DFT results

PET-OMAD-S (machine-learned potential) predicts that Zn3Hg3Se3Te2S [No. 157] has a volume per atom of 26.6 Å³ per atom.

DFT (PBEsol) predicts that a (110) film of MgO (about 10 Å thick) has a conduction band minimum below the vacuum level of 2.56 eV.

optB88-vdW gives the (010) facet of AlGa3As2P2 [No. 8] (5.9 Å thin film) an ionization potential of 5.52 eV.

DFT (r2SCAN) predicts that In3AlC2O2 [No. 156] (remark: doubtful: it includes the strain energy of another functional's geometry) has an In2CO–Al2CO mixing energy (P3m1 endmembers as reference) of 148.1 meV/atom.

DFT (PBEsol) gives the (10-10) facet of MgGeN2 (magnesium germanium nitride) [No. 166] (5.1 Å thin film) a surface energy σ of 1.82 J m⁻².

DFT (r2SCAN) gives PdCoMn2 [No. 123] an electronic density of states near the Fermi level (within about 0.2 eV) of 0.340 states/eV per atom, a mean Fermi velocity ⟨v_F⟩ of 5.108 10⁵ m/s, a spin polarisation near the Fermi level of 37.71 % and a maximum local spin moment of 3.673 μ_B.

DFT-LDA gives GaInO3 [No. 161] an a of 5.221 angstrom and a c of 13.65 angstrom.

DFT (PBE) gives Mo2AsP [No. 31] a formation energy per atom of -0.41 eV/atom.

PBE+D3 gives a sheet of CdSnS2 [R3m] (1 layer) (remark: doubtful) an ionization potential of 5.34 eV.

RPBE gives the (010) surface of AgAlO2 [Pna21] (6.9 Å film) (remark: doubtful: it includes the strain energy of another functional's geometry) a surface energy σ of 1.19 J m⁻².

HSE06@PBE predicts that a (100) film of Ga2O3 (about 12 Å thick, with In for the outermost Ga) has a computed energy band gap of 3.87 eV.

GLLB-SC predicts that a 2D form of 1T-tin disulfide (2 layers thick) (remark: doubtful: differences from other cells or methods may come from unequal k-meshes, smearings or other settings) has a hole effective mass (harmonic mean over directions) of 0.485 m0.

DFT-LDA gives the (11-20) facet of CuPt-ordered GaInSb2 (8.9 Å thin film) an average distance from each atom to its closest neighbor of 2.664 angstrom, a slab thickness between the outermost nuclei of 7.572 angstrom and a separation of the closest pair of atoms of 2.613 angstrom.

PET-MAD-S 1.6 (machine-learned potential) gives the (11-20) facet of NbTaC2 [No. 166] (4.7 Å thin film) a surface energy σ of 3.69 J m⁻².

r²SCAN+D3(BJ) gives a Se_S (q = 0) center in GaIn3Se3S [No. 156] (32-atom host supercell) an average nearest-neighbor outward relaxation at the defect site of 0.030 angstrom and a maximum host-atom displacement of 0.039 angstrom.

DFT-LDA gives the (010) facet of Al3Ir [No. 12] (8.7 Å thin film) (remark: doubtful: it includes the strain energy of another functional's geometry) a surface energy σ of 1.89 J m⁻².

DFT (r2SCAN) gives the (11-20) surface of AlB2P2As [P3m1] (10.0 Å film) (remark: doubtful: it includes the strain energy of another functional's geometry) a surface energy σ of 0.56 J m⁻².

DFT (PBE) predicts that YInGaAlN4 [Cm] (remark: doubtful: it includes the strain energy of another functional's geometry) has a formation energy per atom of -0.63 eV/atom.

DFT (PBEsol) predicts that Mg substituting for Ti (site 2 of 2) in HfTi2TaSi8 [Pm] (1 in 4) has a substitution energy E_sub of 2.52 eV.

WC predicts that a film, in (110) orientation, of PdRh (around 8 Å thick, {100} surface in the parent cubic setting, substitutional Pt on the outermost Pd sites) has a computed energy band gap of 0.00 eV.

DFT (r2SCAN) gives the (10-10) facet of Ga2Ca [No. 194] (3.8 Å thin film) a vacuum work function of 3.25 eV.

DFT-LDA gives the (010) facet of RhSi (rhodium silicide) [No. 14] (4.6 Å thin film) an electronic density of states near the Fermi level (within about 0.2 eV) of 0.444 states/eV per atom.

DFT (PBE) predicts that a neutral Ga vacancy in GaAl2PAs2 [P3m1] (24-atom cell) has an average nearest-neighbor outward relaxation at the defect site of -0.147 angstrom and a maximum host-atom displacement of 0.171 angstrom.

DFT (PBE) gives the (110) facet of TaTiSi4 [No. 22] (6.3 Å thin film) a vacuum work function of 4.20 eV.